Calculated properties

| crystal | symmetry | functional | modulus of rigidity [GPa] | tensile modulus [GPa] |
|---|---|---|---|---|
| hexagonal LiMg<sub>6</sub>B<sub>2</sub> | P-6m2 | GGA-PBEsol | 31 | 77 |
| rhombohedral ordered IrSb<sub>2.25</sub>As<sub>0.75</sub> | R3 | r²SCAN+rVV10 | 74 | 184 |